* Zr2FeCo [P4/mmm]: r2SCAN meta-GGA optical reflectivity R at 450 nm 48 %, optical reflectivity R at 550 nm 51 %, optical reflectivity R at 633 nm 53 %, optical reflectivity R at 650 nm 52 %
* La2Ni4Sn3Ge [P-4m2]: r2SCAN meta-GGA optical reflectivity R at 450 nm 40 %, optical reflectivity R at 550 nm 43 %, optical reflectivity R at 633 nm 49 %, optical reflectivity R at 650 nm 49 %